Computed values

| Formula | Space group | Case | Method | Formation energy [eV per atom] | measured |
|---|---|---|---|---|---|
| LaInSb | P4/nmm | no spin | r2SCAN+rVV10 | -1.0 | - |
| cubic Ca₃MgSi₄O₁₂ | Ia3̄ | - | DFT (r2SCAN) | -3.2 | - |
| monoclinic Ag₂ZnGeS₄ | Pc | - | DFT (r2SCAN) | -0.5 | Ag2ZnGeS4 (phase not stated): formation enthalpy = -448.9 kJ/mol (298.15 K, from equilibrium with GeS, Ge and ZnS, extrapolated from about 500 K, EMF of galvanic cells) |
| monoclinic Cd₂In₂Te₅ | P2₁ | - | r2SCAN+rVV10 | -0.5 | - |
| K2ScCuP2 | P-4m2 | - | r2SCAN+rVV10 | -0.8 | - |
| tetragonal Cu₂PoO₄ | I4₁/a | - | DFT (r2SCAN) | -0.9 | - |
| monoclinic InV₃O₉ | C2/c | - | DFT (r2SCAN) | -2.4 | - |
| KBaLuH6 | P-6m2 | - | r2SCAN+rVV10 | -0.6 | - |
| orthorhombic dipotassium sulfide | Pnma | - | r2SCAN+rVV10 | -1.3 | K2S (Fm-3m): formation enthalpy = -367.8 kJ/mol (298 K) |
| tetragonal CaCu₁₆Be₇SnSi₇Te₃₂ | P4̄2m | - | HSEsol | -0.3 | - |
| CaGd3Tb4N8 | R-3m | - | DFT (r2SCAN) | -1.7 | - |
| orthorhombic CsTi₃O₅ | Cmcm | - | DFT (r2SCAN) | -2.9 | - |
| rhombohedral Pb₁₅GdAsS₁₅ | R3̄m | - | r2SCAN+rVV10 | -0.8 | - |
| BaAu2O4 | I41/a | - | DFT (r2SCAN) | -1.2 | - |
| tetragonal ErNi₆Pt₂₄Pb | P4/mmm | - | DFT (r2SCAN) | -0.2 | - |
| orthorhombic Sn₇GeO₁₆ | Immm | - | DFT (r2SCAN) | -1.8 | - |
| orthorhombic Ga₃AlO₆ | Pna2₁ | - | DFT (r2SCAN) | -2.4 | - |
| orthorhombic TlMoReO₇ | Cmc2₁ | - | r2SCAN+U+rVV10 | -1.8 | - |
| hexagonal MnRu₃ | P6₃/mmc | - | DFT (r2SCAN) | 0.0 | - |
| MgIn2GeSb4 | I-42m | - | r2SCAN+rVV10 | -0.2 | - |
| Ti3Hg4B4 | P-3m1 | - | DFT (r2SCAN) | -0.6 | - |
| tetragonal Cs₂LiInBi₂ | P4̄m2 | - | r2SCAN+rVV10 | -0.6 | - |
| AlGeSbO6 | P42nm | - | r2SCAN+rVV10 | -2.2 | - |
| cubic MnFeSb | F4̄3m | - | DFT (r2SCAN) | 0.0 | - |